Simulation summary

crystal & symmetry & lab value & method & remark & ΔEf [eV per atom] \\
\hline
Cs3KAg2Sb2 & Pm & - & hybrid DFT (HSE06) & - & -0.45 \\
Sb2Ga2STeSe4 & No. 8 & - & r²SCAN+D3(BJ) & - & -0.37 \\
NiCuAl2 & No. 225 & - & hybrid DFT (HSE06) & doubtful: it includes the strain energy of another functional's geometry & -0.49 \\
Ti2Co3NiSi4 & No. 21 & - & PET-OMat-S (machine-learned potential) & - & -0.62 \\
Cs3ReO4 & No. 44 & - & MACE-MPA-0 (machine-learned potential) & - & -1.74 \\
Al3GaS4Se2 & Cm & - & DFT (r2SCAN) & - & -1.08 \\
Sr4AuGa & No. 123 & - & WC & doubtful: it includes the strain energy of another functional's geometry & -0.43 \\
Cd2ZnSeTe2 & Cmc21 & - & rMS-RPBEl & doubtful: it includes the strain energy of another functional's geometry & -0.48 \\
Y2LuSc3Pd6 & No. 71 & - & DFT (r2SCAN) & - & -0.91 \\
Pt2CuIn4 & No. 166 & - & MACE-MPA-0 (machine-learned potential) & - & -0.34 \\
Mn3FeCoPd2Ni & No. 12 & - & MACE-MPA-0 (machine-learned potential) & - & -0.01 \\
Ca2AgCu2 & No. 15 & - & hybrid DFT (HSE06) & doubtful: it includes the strain energy of another functional's geometry & -0.15 \\
Sc6Sb2P & No. 189 & - & PET-OMat-S (machine-learned potential) & - & -0.87 \\
Ni2Pd2Cu & Cmcm & - & hybrid DFT (HSE06) & doubtful: the cell isn't fully relaxed & -0.20 \\
SnSe2 & No. 43 & SnSe2 (P-3m1): formation enthalpy -124.7 kJ/mol (298 K) & PET-OMat-S+D3(BJ) (machine-learned potential) & - & -0.27 \\
Cu4MnNiGe2S8 & No. 38 & - & DFT (r2SCAN) & doubtful: it includes the strain energy of another functional's geometry & -0.51 \\
WP4 & No. 15 & - & PET-MAD-S 1.6 (machine-learned potential) & - & -0.31 \\
Fe2Sc4Si3Ge & No. 8 & - & MACE-MPA-0 (machine-learned potential) & - & -0.69 \\
ErSnGe & Cmcm & - & MACE-MPA-0 (machine-learned potential) & - & -0.62 \\
Bi4SeS3Cl4 & Pm & - & rev-vdW-DF2 & - & -0.78 \\
Nb3Rh & Pm-3n & - & hybrid DFT (HSE06) & - & -0.41 \\
Mn2FePtNi4 & No. 65 & - & hybrid DFT (HSE06) & - & -0.32 \\
Cu3AgMo2Te8 & F222 & - & r²SCAN+rVV10 & - & -0.09 \\
BaPd2Ga & Pmmn & - & DFT (r2SCAN) & - & -0.74 \\